Calculated properties

When cleavage through a sheet of In on Cu sites in the (111) plane of Cu [Fm-3m] (9.04 In per nm² or 1 per 2 primitive cells of the plane, neutral cell, cut between atomic planes 2.06 Å apart) is calculated with PBEsol on rescaled r²SCAN geometries (remark: not checked against measurements), the change in rigid work of separation per In atom relative to the pure crystal is -0.90 eV, the maximum traction under rigid separation (estimated at the r2SCAN peak-traction opening) is 14.6 GPa and the relative change in cohesive strength vs. the pure crystal (estimated at the r2SCAN peak-stress separation) is -38.0 %.
We ran r²SCAN+rVV10//rev-vdW-DF2 on SiH(CH3)3 on Cl-precovered Mo(110) (8.0 Cl/nm²) (supercell area of 1.12 nm²) (remark: the same calculation in rev-vdW-DF2 missed its lab check on clean surfaces; an adsorbed state may be short-lived; it may split as it lands) and found that its ΔE_ads relative to the clean surface (positive = weaker adsorption) is 0.15 eV.
When the Zr_Al–Zn_Al center in α-Al2O3 (ground-state configuration in each charge state) is calculated with HSEsol (remark: not checked against measurements), the relaxation volume at charge -1, Fermi level at the top of the valence band is 17.2 Å^3 and the charge-state -1 relaxation volume, Fermi level pinned to the conduction band edge is 9.2 Å^3.
We ran TASK on Si on Al's site near the interface of amorphous Al2O3 on amorphous SiO2 (1.7 Å into the amorphous Al2O3 from interface 2, at a site bonded to 4 O) (remark: one site in one model; includes a wider rearrangement of the stack; not converged with the cell's size; an unsure charge correction; the same calculation in HSE06 missed its lab check) and found that its effective correlation energy U_eff at charge state 0 is -2.16 eV.
When the reaction Ti(CH3CH(CH3)O)* + H* → Ti* + CH3CH(CH3)OH* on Si/Ti-terminated C54-TiSi2(131) (axes a < b < c) is calculated with harmonic transition-state theory on optB88-vdW//rev-vdW-DF2 (remark: the same calculation in rev-vdW-DF2 missed its lab check on barriers; the saddle is only one stage's, and another may be higher; DFT didn't follow the whole path), the log10 of the forward rate coefficient in s⁻¹ per surface site at 200 °C, for unit coverages of the reactants is -13.0, the log10 of the forward rate coefficient in s⁻¹ per surface site at 300 °C, for unit coverages of the reactants is -8.3, the log10 of the forward rate coefficient in s⁻¹ per surface site at 400 °C, for unit coverages of the reactants is -5.1 and the log10 of the reverse rate coefficient in s⁻¹ per surface site at 300 °C, for unit coverages of the reacting species is 4.2.
We ran harmonic transition-state theory on optB88-vdW//rev-vdW-DF2 on the reaction Ir(EtCp)(CO)2* → Ir(EtCp)(CO)* + CO* on Ir(111) precovered with 5.6 NH per nm² (1.61 nm² cell) (remark: the same calculation in rev-vdW-DF2 missed its lab check on clean surfaces' barriers; the layer rearranges into a higher form than its reference, and a lower one may exist; an adsorbate's ring lies on the surface, and has nearly left its metal; the layer has a lower arrangement that the search missed; the barrier may be too high, as the path starts above the reactants' lowest state; the search may have missed a lower arrangement of the layer; may be too fast, as any rise to the separated fragments isn't counted) and found that its decadic logarithm of the forward rate coefficient in s⁻¹ at 200 °C is 2.4, its decadic logarithm of the forward rate coefficient in s⁻¹ at 300 °C is 4.4 and its decadic logarithm of the forward rate coefficient in s⁻¹ at 400 °C is 5.7.
We ran r2SCAN meta-GGA on a (11-20)-oriented surface of B2Zr [No. 191] (AlB2 prototype, 15.8 Å slab, stepped termination, in-plane cell 5.49 × 7.10 Å, on one of the two slab faces, outermost B) and found that its QTAIM atomic charge is -0.40 e and its d_min(B-B) is 1.6 angstrom.
When F on O's site next to P on Si's site in ZrSiO4 [I41/amd] (charge -1, spin 1/2, about C1 symmetry, nucleus: Zr with 1 F at 2.10 Å and 7 O at 2.17 to 2.33 Å, 3.47 Å from the atom with the most spin) is calculated with r²SCAN on HSE06 geometries (remark: not checked against measurements; this charge is never the stable one), the ⁹¹Zr quadrupole coupling constant CQ is -33.6 MHz.
When tetragonal (P42/nmc) Hf0.75Zr0.25O2 with Ti on 3.12% of the cation sites (stress-free, one quasi-random Hf23Zr8TiO64 cell) is calculated with r²SCAN+rVV10 (remark: this method missed its lab check), the ΔE vs. Pca2_1 is 59.0 meV per formula unit.
We ran HSE06 hybrid DFT on Mg replacing Al near the interface of an amorphous Al2O3 layer on amorphous InGa3Zn2O8 (z = 0.0 Å into a-InGa3Zn2O8 (z = 0 at interface 1), bonding neighbors: 5 O) (remark: one site in one model; shallow levels aren't counted) and found that its stable charge state q at EF = EV (amorphous InGa3Zn2O8) is 1 e and its q(EF = E_CBM), a-InGa3Zn2O8 is -1 e.
We ran ωB97M-V//ωB97X-D3(BJ) on gaseous Cr(C2H4)(CO)4 (name: tetracarbonyl(ethylene)chromium) and found that its C-centred 2p character of the orbital holding the additional electron in the structurally relaxed anion is 45 %, its Cr-centred 3d character of the orbital holding the additional electron in the structurally relaxed anion is 34 %, its O-centred 2p character of the orbital holding the additional electron in the structurally relaxed anion is 14 % and its RMS radius of the excess-electron orbital in the relaxed anion is 2.0 angstrom.
We ran r²SCAN with a full core hole on the O atom (of those within 4 Å) whose 1s level changes most at an O vacancy (charge 0) in amorphous multicomponent oxide with In, Ga and Zn cations in a mole ratio of 3:1:1 (remark: such values missed their lab check; a learned potential made the glass; some sites may ionize in a larger cell; some sites aren't minima in HSE06; some sites include a lasting rearrangement of the glass) and found that its site-averaged O K-edge onset shift ΔE_onset (31 sites, relative to the same atom in the defect-free cell) is -0.33 eV, its chemical shift of the O K absorption edge onset relative to the same atom with no defect (bottom of the range over 31 sites) is -0.95 eV, its ΔE_onset (O K-edge XAS, same atom with defect minus without, max over 31 sites) is 0.22 eV, its 1σ spread in the O K-edge onset shift across 31 sites is 0.27 eV, its shift in the O K-edge absorption threshold from that of the same atom with no defect, average of the 3 sites with bonds to 2 indium and 1 gallium atoms is -0.47 eV and its averaged shift in the absorption threshold energy of the O K edge relative to the same atom without the defect, 3 sites bonded to 2 In, 1 Ga and 1 Zn is -0.30 eV.
We ran r²SCAN ΔSCF on r²SCAN+rVV10 geometries on a Cl atom (in AlCl2; bonded to Al, and to Zn of the surface) of reacted AlCl3 (split into AlCl2 (on O and Zn) and Cl (on Zn)) on hydroxylated wurtzite ZnO(0001) (5.6 bridging OH/nm²) (adsorption density 0.92 nm⁻²) (remark: not checked against measurements; the slab has an unscreened polarization field; other products may be lower) and found that its chemical shift ΔEb of the chlorine 2p3/2 binding energy relative to chlorine bonded to aluminum in AlCl3 vapour is -3.63 eV, its initial-state contribution to the Cl 2p3/2 core-level shift relative to Cl bonded to Al in gas-phase AlCl3 is -2.07 eV and its final-state effect on the Cl 2p3/2 core-electron binding energy shift from Cl bonded to Al in gaseous AlCl3 is -1.56 eV.
We ran PBE0-D3(BJ)/SMD//B3LYP-D4 on the aqueous cleavage of the Si-O bond of SiF3-OAl(OH)3⁻ (a cluster model of a silicate of Al) by water (helped by H3PO4) (3 further explicit waters, etchant at 1 mol/L, associative path) (remark: this method missed its lab check; the change with temperature is unreliable; the vibrations don't confirm a saddle; the metal has fewer neighbors than in many solids, so may react far more easily than its film; the metal may hold too few waters; forms with a further bridge, which can be much lower, were left out) and found that its base-10 logarithm of the per-bond Eyring rate in s⁻¹ at 80 °C and an etchant concentration of 1 mol L⁻¹ is 4.4 and its base-10 logarithm of the per-bond Eyring rate in s⁻¹ at 160 °C and an etchant concentration of 1 mol L⁻¹ is 3.4.
When a surface Pd atom (bonded to 9 Pd, and to Ga of the adsorbate; level with the adsorbate-free surface's top heavy atom; one of 3 alike) beside reacted GaMe3 (split into CH3Ga (on Pd) and 2 × CH3 (on Pd)) on Pd(111) (clean surface) (adsorption density 0.95 nm⁻²) is calculated with r²SCAN on r²SCAN+rVV10 geometries (remark: other products may be lower), the net Bader charge of the palladium atom in the ground state is -0.16 e, the Pd Bader charge (core-hole state, incl. hole charge) is 0.06 e and the spread of the Pd 3d5/2 initial-state shifts across like atoms (highest minus lowest) is 0.08 eV.
We ran r²SCAN on HSE06 geometries on F on O's site next to In on Hf's site in monoclinic HfO2 [P21/c] (charge -1, spin 1/2, on the O site with 3 Hf at a mean 2.08 Å, about C1 symmetry, nucleus: Hf with 7 O at 2.06 to 2.24 Å, 4.01 Å from the atom with the most spin) (remark: this charge is never the stable one; the isotropic part lacks core polarization) and found that its ¹⁷⁷Hf isotropic hyperfine parameter a_iso is 6.09 MHz and its dipolar ¹⁷⁷Hf hyperfine coupling constant T (A∥ = a_iso + 2T) is 0.66 MHz.
We ran r2SCAN meta-GGA on MgZnO2 (Pmc21) with In on 12.5% of the Mg sites (2.6×10²¹ cm⁻³) (ordered alloy, periodic array of neutral dopants, at the undoped r2SCAN lattice, no spin-orbit coupling) (remark: the same calculation in HSE06 missed its lab check) and found that its calculated change in the gap between the host-like VBM and CBM on doping is -0.438 eV.
When a freestanding 0.67-nm-thick (100)-oriented thin film of CTa [No. 225] (3 atomic layers thick, [011] transport direction, T = 300 K) is calculated with PBEsol + non-self-consistent spin-orbit coupling on rescaled r²SCAN geometries (remark: not checked against measurements), the ballistic electrical conductance per unit transverse length is 8.41 G₀/nm, the conductance per unit cross-section in the ballistic limit is 0.978 ×10¹⁵ S/m², the ratio of ballistic conductance per cross-sectional area to that of the bulk is 0.906 and the CRTA conductivity divided by the bulk value at identical τ is 0.712.
We ran r²SCAN on r²SCAN+rVV10 geometries on an N atom (in C7H11HfN; bonded to 2 C and Hf, and to Zr of the surface) of the adsorbed product of the step O-H* + O-Hf(C5H5)(NMe2)2* → (O)2Hf(C5H5)(NMe2)* + HNMe2 (earlier: HfCp(NMe2)3 binds at O-H and loses NMe2 as HNMe2) on hydroxylated monoclinic ZrO2(001) surface (7.5 bridging OH/nm²) (adsorption density 0.93 nm⁻²) (remark: the product may have lower forms) and found that its net Bader charge of the nitrogen atom in the ground state is -1.30 e, its N Bader charge (core-hole state, incl. hole charge) is -1.21 e and its increase in the adsorbate's Bader electron population with the core hole (an overestimate of the charge transfer) is 0.24.
When an O atom (bonded to 2 In and 2 Zn; 3.89 Å from the defect) at interstitial H (charge -1; as a hydroxyl; nearest metals Zn at 2.4 Å, Zn at 2.6 Å, Zn at 2.7 Å, Zn at 2.9 Å and Zn at 3.0 Å) in amorphous In-Zn oxide (In:Zn = 1:5) is calculated with r2SCAN meta-GGA (remark: not checked against measurements; a learned potential made the glass; it may ionize in a larger cell; metals trap two of the electrons, and in HSE06 such forms are almost never as stable as charge +1; without the cell's charged background, about 0.2 eV higher per unit of positive charge; with the core hole its sign may differ), the O 1s binding energy shift without final-state effects, relative to the O average in the defect-free film is 0.06 eV and the initial-state contribution to the O 1s binding energy shift, referenced to the same atom with no defect present is -0.17 eV.
We ran LAK on r²SCAN geometries on an In atom (bonded to 6 O; 3.59 Å from the defect) at an O vacancy (charge +2; the missing O was bonded to 2 In and 2 Ga; nearest metals Ga at 2.0 Å, Ga at 2.1 Å, In at 2.6 Å, In at 2.7 Å and In at 3.6 Å) in amorphous ternary oxide containing indium and gallium in a mole ratio of 3 to 1 (remark: such values missed their lab check, which had only other elements; a learned potential made the glass; the sign means little, as η is near 1) and found that its quadrupole coupling constant C_Q of ¹¹⁵In is -127 MHz.
We ran PBEsol ΔSCF on r²SCAN geometries on a Ti atom (bonded to 5 N at 2.06 to 2.15 Å and 1 O at 2.15 Å; bonded to the added O; 2.2 Å into the electrode from the electrode's outer plane) at interstitial O (2.3 Å into the electrode from the electrode's outer plane) in a stack of amorphous ZrO2 layer between (001)-oriented TiN electrodes with an additional 5.2 oxygen atoms per square nanometre (remark: atoms' shifts narrowly missed their lab check; one small model of the interface; includes a wider rearrangement of the stack; atoms move off their sites) and found that its Ti 2p3/2 CEBE (zero at EF, scale calibrated to one measured line) is 455.75 eV, its Ti 2p CLS vs. the average BE in the defect-free electrode interior is 0.22 eV, its initial-state term of the Ti 2p XPS chemical shift, measured from the mean peak position within the electrode of the model without the defect is 0.32 eV and its screening term of ΔBE(Ti 2p) vs. avg. BE inside the electrode without the defect is -0.10 eV.
When SiF2I2* → SiF2I* + I* on the Ni/Si-terminated NiSi(010) surface (lattice parameters b < a < c) is calculated with rev-vdW-DF2, the silicon-iodine distance in the activated complex (bond being broken) is 2.53 angstrom, the imaginary frequency of the transition state (magnitude, rigid slab) is 57 cm⁻¹, the net adsorbate charge at the transition state from Bader analysis is -0.02 e and the ZPE correction to the forward barrier is -0.01 eV.
When the reaction O-H* + Ti(NMe2)4 → O-Ti(NMe2)3* + HNMe2 (first ligand exchange) on GaN(0001), 3/4 OH- and 1/4 H2O-terminated at the surface Ga atoms (1.05 nm² supercell) is calculated with r²SCAN+rVV10 (remark: other bonds change too; the polar slab has an unscreened field; the saddle covers only a later part of the step; the saddle may be that of another motion), the ZPE(TS) − ZPE(initial state of the path) is -0.02 eV and the ΔZPE of the transition state relative to the separated reactants is 0.03 eV.
We ran rev-vdW-DF2 on r²SCAN+rVV10 geometries on a single NO molecule on unsupported monolayer h-BN with a naphthalene-shaped ten-atom nanopore whose 8 edge atoms are singly H-passivated (the relaxed defect's two sides differ, and one is called the upper, in its physisorption well on the way out below) and found that its total magnetization is 1 μ_B.
When thermal ALD of CuAl on Al/Cu-terminated η2-CuAl(001) (axes b < c < a) from Cu(hfac)(vtms), then AlI3, then H2 (doses: 10 Pa for 2 s then 100 Pa for 10 s then 100 Pa for 10 s, with 5 s purges, hfac: hexafluoroacetylacetonate, vtms: vinyltrimethylsilane, SiC5H12) is calculated with a mean-field microkinetic model on r²SCAN+rVV10//rev-vdW-DF2 (worse than guessing on published processes) (remark: this model missed its lab check; the precursor already loosens a ligand as it lands; the model has no sink for the precursor's carbon, so any that stays limits growth; saturation is unsure, as dense layers rebuild the surface; no growth of CuAl, with solid Al2O3 favoured; that may be false, as this functional puts deposition too far uphill; not yet steady), the net growth per cycle of aluminum at a deposition temperature of 400 °C is 0.00 atoms/nm² and the net growth per cycle of copper at a deposition temperature of 400 °C is 0.00 atoms/nm².
When gaseous LuBr3 (name: lutetium tribromide) is calculated with binary-encounter-Bethe (BEB) theory on G0W0 levels//ωB97X-D3(BJ) (remark: not checked against measurements), the σ_ion (total, electron impact, 12 eV) is 0.694 Å², the σ_ion (total, electron impact, 15 eV) is 3.79 Å², the σ_ion (total, electron impact, 20 eV) is 7.98 Å², the σ_ion (total, electron impact, 30 eV) is 12.9 Å², the σ_ion (total, electron impact, 50 eV) is 16.3 Å² and the σ_ion (total, electron impact, 70 eV) is 16.6 Å².
When the reaction Ni(iPr-dad)2* → Ni(iPr-dad)* + iPr-dad* on Al/Ni-terminated NiAl(110) precovered with 1.8 CH3CH(CH2)CH3 per nm² (1.64 nm² cell, iPr-dad: 1,4-diisopropyl-1,4-diazabutadiene) is calculated with optB88-vdW//rev-vdW-DF2 (remark: the same calculation in rev-vdW-DF2 missed its lab check on clean surfaces' barriers; DFT didn't follow the whole path; the clean surface's value is doubtful), the transition-state destabilisation relative to the clean surface, both energies referenced to the gas (positive = less stable) is 0.00 eV.
When ZrCp(NMe2)3 adsorbed on hydroxylated bixbyite In2O3(111), with 3.4 bridging OH per nm² (coverage 0.56 per nm², intact) is calculated with RPBE-D3//r²SCAN+rVV10 (remark: not checked against measurements; a bond of the surface opens), the E_ads (negative for stable adsorption) is -1.04 eV.
When an O atom (bonded to 1 Si at 1.62 Å and 2 In at 2.04 to 2.36 Å; 3.1 Å from the defect's centre; 0.5 Å into the amorphous InGaZnO4 from the interface) at an O vacancy with added 2 H (charge +2; 1.1 Å into the amorphous SiO2 from the interface) in a stack of model 2 of the amorphous SiO2/amorphous InGaZnO4 heterostructure is calculated with HSE06 ΔSCF (remark: atoms' shifts narrowly missed their lab check; one small model of the interface), the O 1s core-level shift relative to the same atom in the defect-free structure is 1.05 eV.
When polar orthorhombic (Pca21) ZrO2 with La on 3.12% of the cation sites and Cl on 1.56% of the anion sites (zero pressure, single Zr31LaO63Cl SQS realization, uniform (no nucleation or domain walls) switching through the tetragonal phase) is calculated with DFT (PBEsol) (remark: the same calculation in r2SCAN+rVV10 missed its lab check; real films switch at far lower fields), the forward intrinsic coercive field (maximum-slope estimate from the switching path) is 11.5 MV/cm and the intrinsic coercive field for backward switching, from the steepest slope of the energy path is 11.0 MV/cm.
When hydrolytic cleavage of the silicon–nitrogen bond of the SiCN model compound Si(CH3)(NH2)2-NHSiH3 facilitated by aqueous NH3 (3 additional explicit water molecules, 1 M etchant, associative mechanism) is calculated with r²SCAN-D4/SMD//B3LYP-D4 (remark: this method missed its lab check; the change with temperature is unreliable; ωB97M-V's Si-N barriers are far below those from measured etch rates), the base-10 logarithm of the per-bond Eyring rate in s⁻¹ at 80 °C and an etchant concentration of 1 mol L⁻¹ is 1.4.